First-principles data

Task: estimate the optB88-vdW//rev-vdW-DF2 result for CH3CH2OH(ads) on Ir(111) (1.9 CH3C5H4/nm² preadsorbed) (surface cell area 1.61 nm²) (remark: the same calculation in rev-vdW-DF2 missed its lab check on clean surfaces).
Answer: adsorption energy ΔE_ads (exothermic negative) -0.73 eV

Q: What does RPBE-D3//r2SCAN+rVV10 give for SiH3(NiPr2) on GaN(0001), top Ga atoms three-quarters OH-terminated and one-quarter H2O-terminated (undissociated, 0.95 molecules/nm²) (remark: not checked against measurements; the slab has an unscreened polarization field; the surface is metastable, as it has a lower form)?
A: The adsorbate binding energy Eb (more negative = stronger binding) is -0.50 eV.

Task: estimate the r2SCAN+rVV10//rev-vdW-DF2 result for atomic iodine on the Si-terminated (011) surface of IrSi (lattice axes b < a < c), precovered with 4.4 PF3 per nm² (surface cell area 1.57 nm²) (remark: the same calculation in rev-vdW-DF2 missed its lab check on clean surfaces).
Answer: adsorption energy ΔE_ads (exothermic negative) -2.31 eV and change in E_ads with respect to the pristine surface (positive = less strongly bound) 0.37 eV

Task: estimate the vdW-DF2 result for Pt(111) with adsorbed HCOOH and no other surface species or termination layer (undissociated, 0.94 molecules/nm²) (remark: the same calculation in r2SCAN+rVV10 missed its lab check).
Answer: adsorbate binding energy Eb (more negative = stronger binding) -0.41 eV

Q: What does optB88-vdW//rev-vdW-DF2 give for adsorbed CH3C(CH2)CH3 on θ-CuAl2(101) with mixed Al/Cu termination (remark: the same calculation in rev-vdW-DF2 missed its lab check)?
A: The adsorption energy ΔE_ads (exothermic negative) is -0.52 eV and the formation energy referenced to gas-phase CH4 and H2 is 2.75 eV.

Q: What does HSE06-D3//r2SCAN+rVV10 give for HCOOH on an aminated monoclinic HfO2(001) slab with 3.8 bridging NH2 and 3.8 bridging OH per nm² (undissociated, 0.95 molecules/nm²) (remark: not checked against measurements; the surface is metastable, as it has a lower form; at best metastable, as a reacted form is lower in r2SCAN+rVV10)?
A: The adsorbate binding energy Eb (more negative = stronger binding) is -0.89 eV.

Q: What does rev-vdW-DF2 give for H2O on the (110) surface of molybdenum precovered with 6.2 iodine atoms per nm² (surface cell area 1.12 nm²) (remark: this method missed its lab check on clean surfaces)?
A: The adsorption energy ΔE_ads (exothermic negative) is -0.51 eV and the change in E_ads with respect to the pristine surface (positive = less strongly bound) is 0.17 eV.

Q: What does rev-vdW-DF2 give for SiF3N(CH3)2 adsorbate on Mo5Si3(110), Si-terminated (remark: this method missed its lab check)?
A: The adsorption energy ΔE_ads (exothermic negative) is -0.46 eV and the formation energy with respect to gaseous CH4, NH3, SiH4, HF and H2 is -3.04 eV.

Task: estimate the RPBE-D3//r2SCAN+rVV10 result for MgCp2 adsorbed on bare hexagonal La2O3(0001) (undissociated, 0.83 molecules/nm²) (remark: not checked against measurements; partly dissociated, with a bond stretched by over 18%).
Answer: adsorbate binding energy Eb (more negative = stronger binding) -0.98 eV

Task: estimate the r2SCAN+rVV10//rev-vdW-DF2 result for SiH4 adsorbed on Si-terminated PtSi(011) (axes b < a < c) precovered with 17.7 Pt per nm² (1.58 nm² cell) (remark: the same calculation in rev-vdW-DF2 missed its lab check on clean surfaces; an adsorbed state may be short-lived; it may split as it lands).
Answer: adsorption energy ΔE_ads (exothermic negative) -0.34 eV and change in E_ads with respect to the pristine surface (positive = less strongly bound) -0.11 eV

Q: What does r2SCAN+rVV10//rev-vdW-DF2 give for Ru(Me-amd)2(CO)2 adsorbed on Ru(0001) precovered with 7.5 O per nm² (1.59 nm² cell, Me-amd: N,N'-dimethylacetamidinate) (remark: the same calculation in rev-vdW-DF2 missed its lab check on clean surfaces)?
A: The adsorption energy ΔE_ads (exothermic negative) is -4.30 eV and the change in E_ads with respect to the pristine surface (positive = less strongly bound) is 1.22 eV.

Q: What does RPBE-D3//r2SCAN+rVV10 give for hexafluorobutadiene adsorbed on bare β-Si3N4(0001) (coverage 0.67 per nm², intact) (remark: not checked against measurements; the surface is metastable, as it has a lower form; at best metastable, as a reacted form is lower in r2SCAN+rVV10)?
A: The adsorbate binding energy Eb (more negative = stronger binding) is -2.18 eV.

Q: What does HSE06-D3//r2SCAN+rVV10 give for Hf(NEtMe)4 adsorbed on Ge(100)-(2×1), with one OH and one H on each dimer, and every OH on the same side of the row (coverage 0.39 per nm², intact) (remark: not checked against measurements; at best metastable, as a reacted form is lower in r2SCAN+rVV10)?
A: The adsorbate binding energy Eb (more negative = stronger binding) is -1.28 eV.

Q: What does RPBE-D3//r2SCAN+rVV10 give for an otherwise bare GaP(110) slab with adsorbed ethanethiol (undissociated, 0.80 molecules/nm²) (remark: the same calculation in r2SCAN+rVV10 missed its lab check)?
A: The adsorbate binding energy Eb (more negative = stronger binding) is -0.97 eV.

Task: estimate the r2SCAN+rVV10 result for HBr on the fluorinated (001) surface of monoclinic ZrO2 carrying 7.5 bridging F atoms per nm² (undissociated, 0.93 molecules/nm²) (remark: not checked against measurements; at best metastable, as a reacted form is lower in r2SCAN+rVV10).
Answer: adsorbate binding energy Eb (more negative = stronger binding) -0.58 eV

Task: estimate the rev-vdW-DF2 result for Al(CH3)2Cl(ads) on (Al,Sc)-terminated Al3Sc(111) with CH3(ads) already present at 8.6 nm⁻² (surface cell area 1.16 nm²) (remark: this method missed its lab check on clean surfaces).
Answer: adsorption energy ΔE_ads (exothermic negative) -0.64 eV